First-principles data

Formula  Space group  Method  Remark  ΔE_mix vs. P3121 Se and P3121 S [meV per atom]
SeS5  P1  PBE+D3(BJ)  doubtful: the cell and its end members may not have kept one structure  16.91
SeS2  C2  LDA  doubtful: it includes the strain energy of another functional's geometry  20.47